Simulation summary

compound, space group, case, theory, remark, result
Ga2InBAs4, "R3m, rhombohedral", -1.6% biaxial strain in the (0001) plane, DFT-PBEsol, -, "density of states within about 0.2 eV of the Fermi level 0.038 states/eV per atom; energy relative to the unstrained cell 5.286 meV/atom; mean in-plane stress, positive in tension -2.505 GPa"
Ni4Ta, "I4/m, tetragonal", -, HISS, -, density of states within about 0.2 eV of the Fermi level 0.551 states/eV per atom
BaGeAs, "P-6m2, hexagonal", -, WC, doubtful, density of states within about 0.2 eV of the Fermi level 0.451 states/eV per atom; mean Fermi velocity 6.191 10⁵ m/s
Sc3CoAl3Sn2, P-62m, -, DFT-HSE06, -, density of states within about 0.2 eV of the Fermi level 0.234 states/eV per atom
SnGe4C, I-4m2, -, SOGGA, -, density of states within about 0.2 eV of the Fermi level 0.257 states/eV per atom
Sc4CS2, "Cmmm, orthorhombic", on the lattice of Y4CS2, DFT-HSE06, -, density of states within about 0.2 eV of the Fermi level 0.614 states/eV per atom
Rh3Ta2Y, "P4/mmm, tetragonal", -, BEEF-vdW, -, density of states within about 0.2 eV of the Fermi level 1.070 states/eV per atom
Zn4CuLiLa2, "Amm2, orthorhombic", -, vdW-DF2, -, density of states within about 0.2 eV of the Fermi level 0.834 states/eV per atom
Y3HfZn4, P4/mmm, -, r2SCAN+SOC, -, density of states within about 0.2 eV of the Fermi level 0.790 states/eV per atom
Mo2RuCu, Cmmm, on the lattice of Ta2RuCu, DFT-PBEsol, -, "density of states within about 0.2 eV of the Fermi level 0.874 states/eV per atom; mean Fermi velocity 3.653 10⁵ m/s; Drude plasma energy (mean over directions) 5.427 eV; resistivity times mean free path, ρλ (mean over directions) 7.989 10⁻¹⁶ Ω m²"
In2NSb, "R3m, rhombohedral", -, vdW-DF3-opt2, -, density of states within about 0.2 eV of the Fermi level 0.415 states/eV per atom
WCrSr2O6, "I4/m, tetragonal", -, DFT-PBEsol, -, density of states within about 0.2 eV of the Fermi level 0.148 states/eV per atom; spin polarisation near the Fermi level -100 %; largest spin moment on one atom 1.988 μB
Sn2InSb, "R3m, rhombohedral", -, optB88-vdW, -, density of states within about 0.2 eV of the Fermi level 0.556 states/eV per atom; mean Fermi velocity 8.569 10⁵ m/s
MgSn4S5, "R-3m, rhombohedral", -, DFT-r2SCAN, -, density of states within about 0.2 eV of the Fermi level 0.028 states/eV per atom
In2Pt2Sr, "I4/mmm, tetragonal", -, DFT (LDA), -, density of states within about 0.2 eV of the Fermi level 0.499 states/eV per atom
Ti4C2PSe, P-6m2, -, TPSS, -, density of states within about 0.2 eV of the Fermi level 0.409 states/eV per atom
Pt3Ag2Cu, P-3m1, -, DFT (LDA), -, density of states within about 0.2 eV of the Fermi level 0.433 states/eV per atom
Cu3Ru, "Pmmm, orthorhombic", -, rSCAN, -, density of states within about 0.2 eV of the Fermi level 0.672 states/eV per atom; mean Fermi velocity 4.260 10⁵ m/s
Ge3C, "R3m, rhombohedral", -0.75% uniaxial strain along [11-20], optB88-vdW, -, density of states within about 0.2 eV of the Fermi level 0.135 states/eV per atom
AlPtRh2, "P4/mmm, tetragonal", -, DFT (LDA), -, density of states within about 0.2 eV of the Fermi level 0.833 states/eV per atom; mean Fermi velocity 4.163 10⁵ m/s
CoDySi3, "I4mm, tetragonal", on the lattice of DyIrSi3, HSE12s, -, density of states within about 0.2 eV of the Fermi level 0.251 states/eV per atom; spin polarisation near the Fermi level -9.81 %; largest spin moment on one atom 5.087 μB
antiperovskite Sc3InN, Pm-3m, -, r2SCAN+D3(BJ), -, density of states within about 0.2 eV of the Fermi level 0.465 states/eV per atom
Cu2Pt3Sr, "P6/mmm, hexagonal", -, TM, doubtful, density of states within about 0.2 eV of the Fermi level 0.528 states/eV per atom
CaLa2CrO6, R-3, -, PBEsol+SOC, -, "density of states within about 0.2 eV of the Fermi level 0.581 states/eV per atom; largest spin moment on one atom 1.890 μB; largest orbital moment on one atom, in size 0.062 μB"
GaPtLi, "P63/mmc, hexagonal", -, MS0, -, density of states within about 0.2 eV of the Fermi level 0.309 states/eV per atom
InGa3BBi5, "R3m, rhombohedral", -, r2SCAN+SOC, -, density of states within about 0.2 eV of the Fermi level 0.125 states/eV per atom
TaTiNb4Si4, P4/m, -0.5% biaxial strain in the (001) plane, LDA (VWN), -, density of states within about 0.2 eV of the Fermi level 0.555 states/eV per atom
AlCr3, "Pm-3n, cubic", -, DFT-HSE06, -, density of states within about 0.2 eV of the Fermi level 0.539 states/eV per atom
TlPt5, "Cmmm, orthorhombic", -, BLYP, -, density of states within about 0.2 eV of the Fermi level 1.147 states/eV per atom
BiEr2N2, "I4/mmm, tetragonal", on the lattice of Er2BiO2, MGGAC, -, density of states within about 0.2 eV of the Fermi level 1.538 states/eV per atom; spin polarisation near the Fermi level -66.53 %; largest spin moment on one atom 2.998 μB
Cd3Nb, "Pm-3m, cubic", on the lattice of NbIr3, DFT (LDA), -, density of states within about 0.2 eV of the Fermi level 0.292 states/eV per atom; mean Fermi velocity 6.162 10⁵ m/s
Cu2CaSi, "P63/mmc, hexagonal", -, DFT-r2SCAN, -, density of states within about 0.2 eV of the Fermi level 0.328 states/eV per atom